First-principles data

Calculations on free carriers (electrons) in ScAgF₄ (P2₁/c) with HSE06 with spin–orbit coupling yield a Seebeck coefficient at 600 K (doping 1e+18 per cm³) of -525 μV/K, a Seebeck coefficient at 600 K (doping 1e+19 per cm³) of -328 μV/K and a Seebeck coefficient at 600 K (doping 1e+20 per cm³) of -148 μV/K. With r²SCAN with spin–orbit coupling, we obtain for free carriers (electrons) in InSrAsO (P6₃mc) a Seebeck coefficient at 600 K (doping 1e+18 per cm³) of -349 μV/K, a Seebeck coefficient at 600 K (doping 1e+19 per cm³) of -168 μV/K and a Seebeck coefficient at 600 K (doping 1e+20 per cm³) of -63 μV/K. Calculations on free carriers (electrons) in AgBi₃O₁₀P₂ (P1) with r²SCAN with spin–orbit coupling yield a Seebeck coefficient at 600 K (doping 1e+18 per cm³) of -689 μV/K, a Seebeck coefficient at 600 K (doping 1e+19 per cm³) of -490 μV/K, a Seebeck coefficient at 600 K (doping 1e+20 per cm³) of -294 μV/K and a Seebeck coefficient at 600 K (doping 1e+21 per cm³) of -112 μV/K. With r²SCAN with spin–orbit coupling, we obtain for free holes in Al₃InP₄ (P4̄3m) a Seebeck coefficient at 600 K (doping 1e+18 per cm³) of 693 μV/K, a Seebeck coefficient at 600 K (doping 1e+19 per cm³) of 495 μV/K, a Seebeck coefficient at 600 K (doping 1e+20 per cm³) of 300 μV/K and a Seebeck coefficient at 600 K (doping 1e+21 per cm³) of 123 μV/K. Calculations on free holes in Be₂TeS (I4̄2d) with r²SCAN with spin–orbit coupling yield a Seebeck coefficient at 600 K (doping 1e+18 per cm³) of 611 μV/K, a Seebeck coefficient at 600 K (doping 1e+19 per cm³) of 416 μV/K, a Seebeck coefficient at 600 K (doping 1e+20 per cm³) of 239 μV/K and a Seebeck coefficient at 600 K (doping 1e+21 per cm³) of 111 μV/K. With HSE06 with spin–orbit coupling, we obtain for free holes in HfSc₂MgN₄ (P2/m) a Seebeck coefficient at 600 K (doping 1e+18 per cm³) of 597 μV/K, a Seebeck coefficient at 600 K (doping 1e+19 per cm³) of 406 μV/K, a Seebeck coefficient at 600 K (doping 1e+20 per cm³) of 225 μV/K and a Seebeck coefficient at 600 K (doping 1e+21 per cm³) of 88 μV/K. With r²SCAN with spin–orbit coupling, we obtain for electrons in CdSiAsP (I212121) a Seebeck coefficient at 600 K (doping 1e+18 per cm³) of -520 μV/K, a Seebeck coefficient at 600 K (doping 1e+19 per cm³) of -328 μV/K, a Seebeck coefficient at 600 K (doping 1e+20 per cm³) of -165 μV/K and a Seebeck coefficient at 600 K (doping 1e+21 per cm³) of -77 μV/K. With HSE06 with spin–orbit coupling, we obtain for free holes in Sn₅TeSe₄ (C2/m) a Seebeck coefficient at 600 K (doping 1e+18 per cm³) of -3 μV/K, a Seebeck coefficient at 600 K (doping 1e+19 per cm³) of 116 μV/K, a Seebeck coefficient at 600 K (doping 1e+20 per cm³) of 119 μV/K and a Seebeck coefficient at 600 K (doping 1e+21 per cm³) of 66 μV/K.